DFT results

Q: What does r2SCAN give for orthorhombic NbPt7 intermetallic (Fmmm, #69)?
A: The unit cell dimension a is 5.610 angstrom, the lattice parameter b is 5.611 angstrom, the length of lattice vector c is 15.80 angstrom, the density ρ is 19.48 g cm⁻³, the mean NN distance is 2.766 angstrom and the mean Nb–neighbor distance (12 nearest neighbors) is 2.772 angstrom.

Q: What does HSE06 give for the (001) surface plane of monoclinic zinc antimonide ZnSb2 (P21/c, #14) (12.9 Å thin film)?
A: The calculated E_gap is 1.14 eV.

Task: estimate the GAM result for a neutral Co vacancy (next to 4 Co, 4 Cu and 4 Ru) in RuCo3Cu2 (Amm2) (36-atom cell, from the pure elements) (remark: doubtful: it includes the strain energy of another functional's geometry).
Answer: defect formation energy 1.84 eV

Task: estimate the LDA (VWN) result for ScZrNi4Al2 (P-6m2).
Answer: density of electronic states g(E) within roughly 0.4 eV on either side of the Fermi level 0.660 states/eV per atom